Computed values

Calculations on Ga3AlP2As2 [R3m] (+1% biaxial strain in the (11-20) plane) with LDA yield a calculated bandgap of 0.93 eV. Calculations on Zr4AgAl3 [Pmmm, orthorhombic] with TPSS yield an electronic DOS in a window of about ±0.2 eV centered on the Fermi energy of 0.792 states/eV per atom. Calculations on Na4CuNCl2 [Immm, orthorhombic] with PET-OMat-S (machine-learned potential) yield a B0 of 30 GPa. Calculations on chalcopyrite MgSiAs2 [I-42d] (-3% biaxial strain in the (001) plane) with r2SCAN yield a min. optical phonon freq. at Γ (imag. as negative) of 79.66 cm^-1. Calculations on BaAu2O2 [I41/amd, tetragonal] with DD-r2SCANH yield a calculated minimum direct energy gap of 3.050 eV. Calculations on Ag2ZrTeO6 [R3] with LDA (remark: doubtful: it includes the strain energy of another functional's geometry) yield a formation energy from the elements of -1.65 eV/atom. With r2SCAN, we obtain for In3GaP4 [Pmm2, orthorhombic] a min. optical phonon freq. at Γ (imag. as negative) of 65.61 cm^-1, an average κL at room temperature of 40.94 W m-1 K-1 and an isotopically pure lattice thermal conductivity κ_pure at room temperature, averaged over x, y and z of 41.65 W m-1 K-1. Calculations on Rb3AlGa2O6 [C2/m, monoclinic] with PBEsol yield a formation energy from the elements of -1.87 eV/atom. With HSE06, we obtain for MgPb3S3Se [R3m, rhombohedral] a calculated bandgap of 0.73 eV. With GW (G₀W₀@HSE06), we obtain for Cs2AuAs [Cmcm, orthorhombic] a calculated bandgap of 1.81 eV. Calculations on Au2CuIn [I4/mmm, tetragonal] with r2SCAN+rVV10 yield an average volume per atom of 16.7 Å³/atom. Calculations on VCo3Al2 [P4/mmm, tetragonal] with r2SCAN yield a density of 6.709 g/cm^3, a mean distance to the closest neighbouring atom of 2.454 Å, an a of 2.841 Å, a lattice parameter c of 8.637 Å and a mean Al-site bond distance (CN = 12) of 2.603 Å.